DFT results

Ca₂LaPt₂PdSn₃ (Amm2, #38) by DFT (LDA) -> density of states within about 0.2 eV of the Fermi level 0.513 states/eV per atom
C18H14O2Se2 (P-1), on the lattice of C18H14O2S2 by rVV10 -> computed band gap 0.57 eV
Ge₂Cd₂STe₃ (P4/mmm, #123) by DFT-HSE06 -> computed band gap 0.00 eV
MgHg4S5 (P3m1), P3m1 order with 10% unlike pairs by SevenNet-0+D3(BJ) (machine-learned potential) -> formation energy -0.46 eV per atom